Simulation summary

At the r2SCAN on HSE06 geometries level, technetium at the silicon position in 4H-SiC (4H polytype, charge 0, spin 1/2, on the quasi-cubic site of Si, about C1 symmetry, nucleus: Si with 4 C at 1.88 to 1.90 Å, 3.04 Å from the atom with the most spin) shows a net spin on the atom (in its Voronoi cell) of 0.008 electrons.